Simulation summary

We ran r²SCAN on Ca at the K position (3-fold site) in NbK<sub>7</sub>As<sub>4</sub> [Pmn2<sub>1</sub>] (1-in-14 replacement) and found that its energy of substitution is -0.1 eV.
When Ni at the Ta position in θ-TaN (1-in-18 replacement) is calculated with SOGGA (remark: doubtful: it includes the strain energy of another functional's geometry), the energy of substitution is 3.5 eV.
When Ca at the In position (10-fold site) in tetragonal InTe [I4/mcm] (1-in-16 replacement) is calculated with SCAN+rVV10 (remark: doubtful: the cell's symmetry or starting geometry may have kept it from a lower structure), the energy of substitution is -2.4 eV.
We ran HSE on Zr at the Ta position in MoWNbTa [Cmm2] (1-in-9 replacement) and found that its energy of substitution is 0.9 eV.
When Se at the S position in Na<sub>2</sub>KPO<sub>3</sub>S [Cm] (1-in-4 replacement) is calculated with GGA-PBEsol, the energy of substitution is 0.5 eV.
We ran HSE on Si substituting for C in Ti3PtC2 [P63/mmc] (1 in 16) and found that its energy of substitution is 4.0 eV.
When Ga at the B position in Al<sub>2</sub>BAs<sub>3</sub> [I-4m2] (1-in-5 replacement) is calculated with LDA (remark: doubtful: it includes the strain energy of another functional's geometry), the energy of substitution is -2.0 eV.
We ran PET-OMat-S (machine-learned potential) on Mn at the Ti position in InTi<sub>2</sub> [I4/mmm] (1-in-18 replacement) and found that its energy of substitution is 0.5 eV.